First-principles data

Within SCAN, KCdCO3F (P-6m2) is found to have a formation enthalpy of -1.94 eV atom⁻¹.

Within PET-OMat-S (machine-learned potential), AuFe2Ru9 (P4/mmm) is found to have a formation enthalpy of 0.23 eV atom⁻¹.

Within r²SCAN, InNb2Rh2 (I4/mmm) is found to have a density of electronic states g(E) within roughly 0.2 eV on either side of the Fermi level of 0.936 states/eV per atom.

GaRhZr (Pnma) was studied in HSE, where its formation enthalpy equals -0.98 eV atom⁻¹.